Relaxed structures from a DFT study of Ni on Si's site at the perfect 60° dislocation in Si (Fd-3m)

They can include metastable forms and reference structures, such as a clean host or a free molecule. Learned potentials proposed many of the starting structures, and made any amorphous part.

The defect in the dipole's cell (NiSi575), relaxed in r2SCAN:
576
Lattice="18.2425 -18.9558 -1.0481 21.6862 18.9558 0.6063 0 0 15.3992" pbc="T T T"
Si 23.927 -0.369 -0.23
Si 26.104 0.516 -0.237
Si 17.63 -2.76 -0.066
Si 19.818 -16.201 0.014
Si 22.105 -15.399 0.024
Si 20.061 -6.71 0.045
Si 22.275 -5.904 0.042
Si 15.481 -3.598 0.004
Si 22.127 -3.535 -0.046
Si 24.344 -2.71 -0.03
Si 15.476 -15.431 0.072
Si 15.635 -13.08 0.138
Si 22.275 -13.029 0.071
Si 24.549 -12.261 0.109
Si 17.842 -12.247 0.09
Si 17.894 -9.886 0.106
Si 24.6 -9.863 0.105
Si 20.107 -9.075 0.08
Si 13.501 -6.835 0.146
Si 26.857 -6.622 0.112
Si 15.643 -5.951 0.086
Si 11.299 -3.183 0.142
Si 29.121 -3.25 0.124
Si 13.539 -9.153 0.178
Si 26.855 -9.056 0.16
Si 29.105 -5.721 0.174
Si 11.341 -9.887 0.345
Si 10.892 -0.934 0.33
Si 31.559 -2.617 0.379
Si 9.129 -6.15 0.481
Si 38.787 -0.424 0.52
Si 32.243 -0.307 0.497
Si 34.515 0.4 0.535
Si 6.915 -6.795 0.601
Si 9.144 -3.863 0.587
Si 34.943 2.734 0.74
Si 4.991 -2.75 0.757
Si 30.785 3.857 0.926
Si 33.023 6.763 0.891
Si 5.432 -0.413 0.971
Si 7.707 0.309 1.039
Si 1.14 0.411 0.978
Si 30.805 6.137 1.019
Si 8.397 2.62 1.133
Si 28.601 9.853 1.135
Si 29.221 0.785 1.26
Si 28.675 3.033 1.282
Si 10.84 3.291 1.339
Si 10.84 5.747 1.292
Si 26.466 6.759 1.29
Si 13.087 9.066 1.311
Si 26.413 9.09 1.282
Si 24.305 13.061 1.347
Si 17.676 5.913 1.426
Si 24.299 5.944 1.384
Si 13.093 6.638 1.355
Si 19.887 6.71 1.423
Si 19.837 9.074 1.397
Si 15.344 9.866 1.373
Si 22.049 9.878 1.371
Si 22.097 12.237 1.395
Si 15.391 12.261 1.376
Si 17.665 13.023 1.416
Si 24.458 15.414 1.42
Si 15.621 2.726 1.488
Si 22.308 2.751 1.526
Si 17.829 3.548 1.504
Si 24.448 3.599 1.472
Si 17.83 15.391 1.469
Si 20.116 16.189 1.48
Si 13.977 -0.458 1.67
Si 20.575 -0.404 1.698
Si 16.116 0.389 1.655
Si 22.765 0.416 1.688
Si 27.247 -0.287 1.758
Si 18.767 -3.561 1.873
Si 25.557 -3.491 1.931
Si 14.378 -2.809 1.924
Si 20.953 -2.752 1.858
Si 16.515 -16.237 1.977
Si 18.753 -15.4 1.951
Si 18.928 -13.038 2.005
Si 21.167 -12.235 1.997
Si 21.222 -9.866 2.004
Si 16.801 -9.093 2.037
Si 23.46 -9.074 2.019
Si 16.745 -6.74 2.01
Si 23.427 -6.692 1.979
Si 18.93 -5.921 1.963
Si 25.662 -5.875 2.015
Si 12.366 -3.909 2.046
Si 27.798 -2.608 1.993
Si 14.584 -12.257 2.074
Si 14.617 -9.921 2.098
Si 27.976 -9.911 2.105
Si 30.232 -6.602 2.128
Si 12.437 -6.191 2.123
Si 10.237 -9.167 2.308
Si 32.525 -5.879 2.252
Si 32.652 -3.495 2.3
Si 10.231 -6.867 2.368
Si 34.994 -2.762 2.361
Si 31.287 0.692 2.385
Si 5.868 -5.97 2.549
Si 8.125 -2.956 2.547
Si 35.503 -0.432 2.459
Si 37.769 0.38 2.469
Si 5.939 -3.642 2.649
Si 33.973 3.622 2.689
Si 10.845 -0.9 2.776
Si 31.773 2.953 2.782
Si 34.066 5.949 2.785
Si 2.184 -0.4 2.904
Si 4.473 0.405 2.94
Si 8.566 -0.672 2.96
Si 4.949 2.743 2.997
Si 29.715 6.831 2.986
Si 29.696 9.132 3.041
Si 7.296 3.467 3.06
Si 7.419 5.861 3.091
Si 27.564 6.005 3.211
Si 9.708 6.606 3.193
Si 11.963 9.915 3.215
Si 25.321 9.909 3.203
Si 25.351 12.242 3.25
Si 12.147 2.625 3.318
Si 27.657 3.67 3.307
Si 14.284 5.879 3.3
Si 16.519 6.694 3.338
Si 23.193 6.733 3.308
Si 16.482 9.074 3.306
Si 23.138 9.084 3.289
Si 18.721 9.861 3.322
Si 18.774 12.23 3.337
Si 21.014 13.03 3.331
Si 18.991 2.75 3.449
Si 25.553 2.792 3.402
Si 14.393 3.496 3.377
Si 21.172 3.559 3.431
Si 21.009 5.918 3.35
Si 21.188 15.391 3.394
Si 23.433 16.217 3.374
Si 12.69 0.305 3.498
Si 17.235 -0.42 3.615
Si 19.404 0.404 3.598
Si 23.936 -0.391 3.657
Si 26.102 0.486 3.666
Si 15.493 -3.6 3.848
Si 22.116 -3.551 3.806
Si 17.641 -2.764 3.788
Si 24.331 -2.737 3.824
Si 19.817 -16.199 3.866
Si 15.47 -15.432 3.915
Si 22.1 -15.395 3.874
Si 22.27 -13.028 3.921
Si 17.843 -12.251 3.94
Si 20.104 -9.082 3.929
Si 20.055 -6.717 3.893
Si 15.645 -5.955 3.94
Si 22.268 -5.918 3.891
Si 11.222 -3.001 3.856
Si 15.634 -13.077 3.98
Si 24.544 -12.263 3.957
Si 17.892 -9.89 3.956
Si 24.594 -9.869 3.953
Si 26.85 -9.07 4.012
Si 13.517 -6.872 4.05
Si 26.844 -6.644 3.965
Si 29.096 -5.758 4.03
Si 29.09 -3.309 3.98
Si 13.547 -9.182 4.056
Si 11.341 -9.905 4.2
Si 31.52 -2.649 4.211
Si 9.138 -6.1 4.32
Si 32.12 -0.327 4.303
Si 6.923 -6.758 4.447
Si 9.137 -3.801 4.412
Si 38.802 -0.432 4.383
Si 34.438 0.404 4.369
Si 5.014 -2.752 4.623
Si 34.931 2.735 4.582
Si 33.019 6.743 4.744
Si 1.13 0.415 4.827
Si 30.807 3.785 4.783
Si 5.528 -0.425 4.863
Si 30.805 6.083 4.868
Si 7.875 0.287 4.977
Si 8.429 2.625 4.994
Si 28.6 9.89 4.986
Si 10.845 5.752 5.146
Si 26.434 6.835 5.101
Si 26.4 9.149 5.111
Si 10.854 3.299 5.197
Si 24.297 5.944 5.225
Si 13.096 6.641 5.205
Si 13.088 9.068 5.161
Si 19.836 9.075 5.248
Si 15.346 9.86 5.226
Si 22.048 9.883 5.22
Si 22.097 12.242 5.247
Si 15.396 12.251 5.231
Si 24.313 13.053 5.202
Si 15.608 2.726 5.334
Si 28.718 2.966 5.283
Si 24.443 3.59 5.31
Si 17.671 5.911 5.276
Si 19.885 6.709 5.272
Si 17.669 13.015 5.268
Si 17.838 15.38 5.325
Si 24.473 15.411 5.282
Si 20.119 16.183 5.332
Si 22.297 2.753 5.366
Si 17.821 3.542 5.353
Si 13.848 -0.503 5.491
Si 20.553 -0.412 5.54
Si 16.016 0.378 5.484
Si 22.716 0.411 5.523
Si 18.764 -3.57 5.727
Si 20.946 -2.759 5.709
Si 27.251 -0.321 5.66
Si 16.506 -16.235 5.826
Si 18.748 -15.404 5.804
Si 23.418 -6.703 5.832
Si 18.933 -5.929 5.815
Si 12.295 -3.74 5.809
Si 25.542 -3.506 5.786
Si 14.382 -2.811 5.761
Si 18.924 -13.043 5.858
Si 14.595 -12.277 5.93
Si 21.164 -12.24 5.851
Si 21.217 -9.871 5.857
Si 16.803 -9.096 5.889
Si 23.456 -9.083 5.871
Si 16.749 -6.741 5.862
Si 12.39 -6.065 5.939
Si 25.653 -5.888 5.869
Si 27.789 -2.638 5.851
Si 14.631 -9.951 5.959
Si 27.974 -9.913 5.958
Si 30.231 -6.611 5.984
Si 10.242 -9.147 6.148
Si 32.522 -5.877 6.099
Si 32.644 -3.49 6.143
Si 10.224 -6.845 6.207
Si 34.989 -2.761 6.204
Si 35.473 -0.427 6.291
Si 37.753 0.382 6.311
Si 31.375 0.651 6.28
Si 5.883 -5.961 6.409
Si 8.187 -2.954 6.422
Si 29.093 0.881 6.392
Si 5.983 -3.63 6.515
Si 33.999 3.623 6.549
Si 34.075 5.949 6.639
Si 2.156 -0.398 6.743
Si 31.812 2.939 6.652
Si 4.429 0.414 6.755
Si 4.944 2.747 6.841
Si 29.709 6.846 6.816
Si 8.769 -0.728 6.917
Si 7.294 3.48 6.902
Si 7.416 5.868 6.938
Si 29.703 9.146 6.877
Si 27.503 6.168 7.036
Si 9.706 6.608 7.043
Si 27.569 3.887 7.083
Si 23.192 6.739 7.149
Si 23.14 9.089 7.136
Si 11.963 9.91 7.069
Si 25.329 9.901 7.07
Si 25.365 12.239 7.109
Si 12.15 2.593 7.177
Si 25.553 2.797 7.232
Si 14.39 3.485 7.231
Si 14.281 5.872 7.153
Si 21.01 5.918 7.199
Si 16.516 6.689 7.191
Si 16.48 9.07 7.16
Si 18.719 9.859 7.175
Si 18.771 12.228 7.193
Si 21.01 13.028 7.184
Si 21.179 15.388 7.249
Si 23.419 16.217 7.219
Si 18.987 2.748 7.296
Si 21.168 3.557 7.276
Si 17.219 -0.419 7.435
Si 12.756 0.278 7.422
Si 19.393 0.401 7.435
Si 23.817 -0.4 7.491
Si 25.954 0.446 7.475
Si 17.629 -2.761 7.633
Si 19.813 -16.204 7.721
Si 22.101 -15.404 7.728
Si 20.05 -6.722 7.748
Si 22.261 -5.923 7.744
Si 15.48 -3.598 7.704
Si 22.106 -3.558 7.657
Si 24.313 -2.736 7.672
Si 15.475 -15.437 7.778
Si 15.632 -13.086 7.842
Si 22.27 -13.034 7.774
Si 17.839 -12.253 7.793
Si 24.545 -12.269 7.812
Si 17.889 -9.893 7.809
Si 24.593 -9.873 7.806
Si 20.1 -9.086 7.782
Si 13.502 -6.835 7.846
Si 26.844 -6.645 7.817
Si 15.643 -5.952 7.786
Si 29.094 -3.301 7.834
Si 11.3 -3.181 7.842
Si 13.541 -9.153 7.877
Si 26.85 -9.071 7.864
Si 29.096 -5.754 7.884
Si 11.341 -9.885 8.044
Si 10.895 -0.932 8.028
Si 31.534 -2.641 8.063
Si 9.13 -6.147 8.183
Si 38.767 -0.423 8.249
Si 32.208 -0.335 8.205
Si 34.484 0.392 8.248
Si 6.915 -6.789 8.304
Si 9.146 -3.86 8.288
Si 34.942 2.726 8.442
Si 4.991 -2.75 8.458
Si 30.79 3.839 8.606
Si 33.024 6.766 8.585
Si 5.433 -0.413 8.672
Si 7.709 0.308 8.739
Si 1.128 0.409 8.693
Si 30.809 6.124 8.702
Si 29.034 0.923 8.839
Si 8.397 2.62 8.833
Si 28.598 9.86 8.84
Si 28.624 3.171 8.991
Si 10.84 3.291 9.039
Si 10.84 5.747 8.993
Si 26.431 6.814 9.01
Si 13.087 9.064 9.013
Si 26.397 9.131 8.995
Si 24.307 13.056 9.048
Si 24.43 3.603 9.133
Si 17.676 5.913 9.126
Si 24.283 5.95 9.073
Si 13.093 6.637 9.056
Si 19.887 6.71 9.121
Si 19.837 9.073 9.097
Si 15.344 9.865 9.077
Si 22.049 9.877 9.071
Si 22.098 12.236 9.096
Si 15.39 12.261 9.085
Si 17.664 13.024 9.122
Si 24.46 15.41 9.121
Si 15.62 2.725 9.188
Si 22.29 2.752 9.214
Si 17.827 3.547 9.204
Si 17.825 15.393 9.183
Si 20.111 16.189 9.188
Si 13.978 -0.459 9.372
Si 20.53 -0.412 9.408
Si 27.168 -0.286 9.419
Si 16.117 0.388 9.356
Si 22.7 0.413 9.4
Si 18.758 -3.568 9.575
Si 25.545 -3.489 9.63
Si 14.378 -2.81 9.624
Si 20.942 -2.757 9.56
Si 16.5 -16.24 9.689
Si 18.743 -15.403 9.657
Si 18.923 -13.041 9.709
Si 21.164 -12.237 9.7
Si 21.219 -9.869 9.706
Si 16.793 -9.101 9.739
Si 23.457 -9.076 9.721
Si 16.739 -6.747 9.712
Si 23.422 -6.695 9.681
Si 18.924 -5.928 9.666
Si 25.656 -5.875 9.716
Si 12.366 -3.911 9.747
Si 27.783 -2.597 9.689
Si 14.569 -12.268 9.775
Si 14.608 -9.932 9.799
Si 27.974 -9.914 9.809
Si 30.23 -6.61 9.836
Si 12.436 -6.194 9.824
Si 10.235 -9.171 10.007
Si 32.516 -5.867 9.958
Si 32.627 -3.476 10.01
Si 31.123 0.693 10.02
Si 10.231 -6.87 10.069
Si 34.971 -2.753 10.067
Si 8.126 -2.955 10.248
Si 35.416 -0.414 10.208
Si 37.716 0.383 10.193
Si 5.867 -5.969 10.252
Si 5.94 -3.642 10.35
Si 33.947 3.603 10.382
Si 10.848 -0.9 10.475
Si 31.744 2.913 10.465
Si 34.049 5.931 10.48
Si 2.189 -0.403 10.607
Si 4.477 0.404 10.641
Si 8.569 -0.672 10.659
Si 4.951 2.743 10.698
Si 29.712 6.818 10.674
Si 29.697 9.122 10.737
Si 7.297 3.467 10.761
Si 7.419 5.86 10.793
Si 27.54 6.054 10.918
Si 9.708 6.604 10.895
Si 11.963 9.91 10.919
Si 25.316 9.918 10.925
Si 12.148 2.624 11.019
Si 27.619 3.731 11.008
Si 14.285 5.878 11.001
Si 16.52 6.692 11.04
Si 23.189 6.73 11.008
Si 16.483 9.072 11.009
Si 23.137 9.083 10.99
Si 18.722 9.859 11.023
Si 18.775 12.227 11.04
Si 25.349 12.247 10.96
Si 21.016 13.028 11.033
Si 25.521 2.827 11.064
Si 14.394 3.495 11.078
Si 21.168 3.56 11.128
Si 21.006 5.918 11.053
Si 21.19 15.388 11.096
Si 23.435 16.214 11.075
Si 12.691 0.305 11.199
Si 18.988 2.748 11.15
Si 17.227 -0.424 11.325
Si 23.9 -0.378 11.345
Si 19.392 0.402 11.314
Si 26.047 0.527 11.312
Si 22.117 -3.544 11.507
Si 17.635 -2.77 11.491
Si 24.33 -2.715 11.521
Si 19.818 -16.198 11.566
Si 15.44 -15.437 11.62
Si 22.101 -15.393 11.574
Si 22.271 -13.025 11.622
Si 17.833 -12.254 11.641
Si 20.102 -9.081 11.63
Si 20.056 -6.715 11.595
Si 15.635 -5.967 11.642
Si 22.27 -5.91 11.592
Si 15.488 -3.609 11.55
Si 11.223 -3.002 11.556
Si 15.62 -13.082 11.682
Si 24.544 -12.26 11.659
Si 17.889 -9.892 11.657
Si 24.595 -9.865 11.655
Si 26.849 -9.064 11.714
Si 26.845 -6.636 11.664
Si 29.089 -5.75 11.73
Si 29.086 -3.299 11.67
Si 13.527 -9.205 11.756
Si 13.506 -6.89 11.75
Si 11.318 -9.944 11.898
Si 31.48 -2.615 11.915
Si 9.138 -6.102 12.02
Si 6.924 -6.763 12.146
Si 9.138 -3.803 12.112
Si 38.797 -0.431 12.077
Si 31.847 -0.245 12.083
Si 34.277 0.425 12.111
Si 5.016 -2.752 12.323
Si 34.888 2.732 12.292
Si 32.981 6.693 12.44
Si 1.128 0.416 12.522
Si 30.733 3.681 12.467
Si 5.535 -0.425 12.562
Si 30.761 6.003 12.553
Si 7.88 0.287 12.677
Si 8.431 2.625 12.694
Si 28.602 9.883 12.684
Si 10.847 5.751 12.847
Si 26.439 6.826 12.832
Si 26.403 9.144 12.828
Si 28.637 2.749 12.864
Si 10.855 3.299 12.897
Si 24.295 5.946 12.929
Si 13.097 6.64 12.907
Si 13.089 9.066 12.863
Si 19.837 9.072 12.949
Si 15.345 9.864 12.925
Si 22.049 9.877 12.923
Si 22.099 12.237 12.948
Si 15.393 12.257 12.931
Si 24.312 13.055 12.91
Si 15.609 2.725 13.036
Si 24.441 3.594 13.006
Si 17.672 5.909 12.978
Si 19.886 6.707 12.976
Si 17.667 13.018 12.967
Si 17.832 15.383 13.022
Si 24.475 15.411 12.985
Si 20.115 16.184 13.03
Si 22.296 2.76 13.065
Si 17.824 3.541 13.056
Si 13.845 -0.505 13.194
Si 27.372 -0.078 13.221
Si 16.012 0.376 13.191
Si 22.735 0.422 13.234
Si 20.567 -0.407 13.253
Si 18.766 -3.568 13.428
Si 20.949 -2.754 13.41
Si 16.502 -16.232 13.52
Si 18.747 -15.399 13.499
Si 21.17 -12.228 13.549
Si 23.445 -6.661 13.531
Si 18.932 -5.927 13.515
Si 12.293 -3.744 13.509
Si 25.594 -3.407 13.477
Si 14.379 -2.814 13.461
Si 27.863 -2.472 13.522
Si 18.928 -13.036 13.555
Si 14.575 -12.287 13.63
Si 21.229 -9.854 13.556
Si 16.796 -9.1 13.588
Si 23.472 -9.054 13.57
Si 16.747 -6.744 13.562
Si 12.386 -6.071 13.639
Si 25.689 -5.822 13.565
Si 14.622 -9.959 13.658
Si 27.976 -9.909 13.657
Si 30.232 -6.602 13.681
Si 10.238 -9.16 13.845
Si 32.52 -5.86 13.795
Si 32.634 -3.467 13.837
Si 10.222 -6.855 13.905
Si 34.983 -2.751 13.898
Si 35.45 -0.413 13.963
Si 37.742 0.386 13.994
Si 5.884 -5.963 14.107
Si 8.187 -2.954 14.121
Si 5.984 -3.632 14.214
Si 31.027 0.681 14.173
Si 33.944 3.599 14.259
Si 34.05 5.927 14.341
Si 2.165 -0.397 14.433
Si 4.436 0.416 14.449
Ni 28.828 1.089 14.404
Si 31.738 2.921 14.38
Si 4.949 2.748 14.538
Si 29.721 6.824 14.508
Si 8.768 -0.729 14.617
Si 7.297 3.482 14.6
Si 7.418 5.87 14.637
Si 29.701 9.128 14.571
Si 27.624 3.746 14.744
Si 27.548 6.064 14.719
Si 9.708 6.611 14.743
Si 23.143 9.084 14.84
Si 11.964 9.916 14.767
Si 25.332 9.898 14.78
Si 25.367 12.237 14.814
Si 12.15 2.593 14.877
Si 14.39 3.485 14.931
Si 14.281 5.871 14.853
Si 21.014 5.917 14.904
Si 16.516 6.688 14.89
Si 23.198 6.732 14.859
Si 16.48 9.069 14.857
Si 18.718 9.858 14.873
Si 18.771 12.226 14.889
Si 21.01 13.026 14.882
Si 21.181 15.386 14.943
Si 23.419 16.22 14.917
Si 18.995 2.749 15
Si 25.54 2.826 14.951
Si 21.179 3.557 14.984
Si 17.225 -0.418 15.138
Si 12.752 0.277 15.122
Si 19.403 0.403 15.142
